Computed values

We ran PET-OMat-S (machine-learned potential) on NbWS2Se2 (No. 187) (remark: doubtful: it includes the strain energy of another functional's geometry) and found that its ΔEf is -0.8 eV/atom. When Ca2In2AsSb (No. 99) (on the lattice of Hg2Ca2AsSb) is calculated with DFT-PBE, the mean distance to the closest neighbouring atom is 2.833 Å and the mean first-shell distance at the In site is 3.176 Å. When α-FeSO4 (-2.4% uniaxial strain along [100]) is calculated with LDA+U, the net magnetization is 0.7 μ_B/atom. When NiSi2 (No. 140) (+2.4% biaxial strain in the (001) plane, other dimensions held) is calculated with DFT (LDA), the computed bandgap energy is 0.0 eV.